CuFe2Sc5 [Fmmm], Au dopant on a Cu site, 1 of 4 replaced | DFT-PBEsol | substitutional energy: -1.56 eV
SnGeSi [I-4m2], As dopant on a Ge site, 1 of 10 replaced | DFT-r2SCAN | a-axis lattice constant: 4.182 Å | c-axis lattice parameter: 17.67 Å | mean dopant-site bond length (CN = 4): 2.594 Å | change in cell volume per atom: 0.681 %
AlMo4Nb5 [P4/mmm], neutral C interstitial, pure-element reservoirs, 40-atom supercell | r2SCAN+SOC (remark: doubtful: it includes the strain energy of another functional's geometry) | formation energy: 0.50 eV
InZnSr3 [Cmcm] | DFT-PBEsol | cell volume per atom: 34.5 Å³/atom
SnZrS2Se2, Al dopant on a Sn site in a sheet, 25% Al-doped, at an in-plane biaxial strain of -0.5% | optB88-vdW (remark: doubtful) | work function: 6.57 eV
BiSc4Te2Se [P2/m], neutral Te vacancy (site 1 of 2), simulation box of 32 atoms | DFT-r2SCAN | mean outward NN displacement Δr around the defect: 0.096 Å | max. displacement of host atoms: 0.100 Å
Cu5Ag4 [P3m1], Au dopant on an Ag site (site 3 of 4), 6.25% Au-doped | DFT-r2SCAN | a-axis lattice constant: 2.755 Å | c-axis lattice parameter: 19.52 Å | mean dopant-site bond length (CN = 12): 2.732 Å | change in cell volume per atom: 0.148 %
V2NiS4(001) surface [C2/m], t_film = 10.4 Å | DFT-r2SCAN | average DOS within approximately ±0.2 eV of the Fermi level: 0.752 states/eV per atom
Mg4As3 [I-43d], Pb substituting for Mg, 1 in 16 | DFT-r2SCAN | a-axis lattice constant: 8.223 Å | mean dopant-site bond length (CN = 9): 3.009 Å | change in cell volume per atom: 2.482 %
Sn3Ge2S5Se5 [Cm], atomically thin sheet, thickness 1 layer | SevenNet-l3i5+D3(BJ) (machine-learned potential) | formation energy: -0.28 eV/atom
CuAu5Mg4 [P4/mmm] | SOGGA | average DOS within approximately ±0.4 eV of the Fermi level: 0.276 states/eV per atom
MgZn2N2 [P-3m1], (10-11) surface, 5.1 Å film | DFT-HSE06 | mean distance to the closest neighbouring atom: 2.073 Å | distance between the top and bottom atomic planes of the slab: 3.686 Å | min. internuclear distance: 1.987 Å